crystal & symmetry & method & remark & E_form [eV atom⁻¹] & measured \\
\hline
ordered CaTe0.5Se0.5S & Pmm2 & optB88-vdW & doubtful: it includes the strain energy of another functional's geometry & -1.6 & - \\
ordered BeAg2Si0.5Ge0.5Te4 & Amm2 & HSE06 & doubtful: it includes the strain energy of another functional's geometry & -0.2 & - \\
Ta3Ti2V3 & Immm & SevenNet-0 (machine-learned potential) & - & 0.0 & - \\
C2HgN2S2 & Cmce & rev-vdW-DF2 & - & 0.6 & C2HgN2S2 (thiocyanate, C2/m): formation enthalpy 48 kcal/mol, or 0.297 eV/atom (single crystal) \\
Al3Cu2Y & P6/mmm & RPA@r²SCAN & doubtful: it includes the strain energy of another functional's geometry & -0.5 & - \\
CsNa2BiSe4 & I-42m & PET-OMat-S (machine-learned potential) & - & -0.7 & - \\
Cu3SbTe4 & I-42m & MS-B86bl & doubtful: it includes the strain energy of another functional's geometry & 0.0 & - \\
MgPbSnTe3 & P3m1 & MACE-MPA-0 (machine-learned potential) & - & -0.5 & - \\